crystal  system  functional  result
low-cristobalite SiO₂(101) carrying 4.9 single silanol (≡Si–OH) sites per nm²  etch step (*O)SiF(CH3)2 + HF(g) + H2O(g) → *OH + H2O(g) + SiF2(CH3)2(g) (HF breaking the last Si-O back bond, with H2O as the proton's relay), periodic slab with a lateral area of 1.63 nm²  r2SCAN+rVV10  Δμ per cell along the outward normal (final minus initial surface, any gaseous product removed) -0.32 e Å
H-terminated Ge(111) (one H per surface Ge atom)  etch step (*Ge)GeF3 + HF(g) → *GeH + GeF4(g) (HF breaking the last Ge-Ge back bond), periodic slab with a lateral area of 1.25 nm²  r2SCAN+rVV10  transition-state shift in the cell's outward dipole moment, referenced to the surface before the step -0.03 e Å; Hirshfeld charge of the reacting F in the TS -0.19 e; Hirshfeld charge of the reacting H in the TS 0.02 e; Δμ per cell along the outward normal (final minus initial surface, any gaseous product removed) 0.60 e Å
hydrogen-passivated Si(100)-2×1 surface with one H bonded to each dimer Si atom  reaction Si-H* + GaMe3 → Si-Me* + GaHMe2 (ligand's swap with surface hydrogen), periodic cell with a 1.18 nm² cross section  r2SCAN+rVV10  Δμz per cell at the TS relative to the surface before reaction (z along the outward normal) 0.17 e Å; Hirshfeld partial charge of the reacting Si at the TS 0.13 e; Hirshfeld partial charge of the reacting H at the TS -0.09 e; Hirshfeld partial charge of the reacting Ga at the TS 0.35 e; Hirshfeld partial charge of the reacting C at the TS -0.20 e; Δμz per cell (z outward, surface after the step minus surface before, any gaseous product removed) 0.11 e Å